Computed values

[r2SCAN] monoclinic KNa₂PO₃S [Cm], -1.5% biaxial strain parallel to (001), zero out-of-plane strain: lowest zone-center optical phonon frequency (negative if imaginary) = 93.70 cm-1, mean electronic dielectric constant ε_∞ = 2.671, isotropically averaged refractive index n(λ → ∞) = 1.634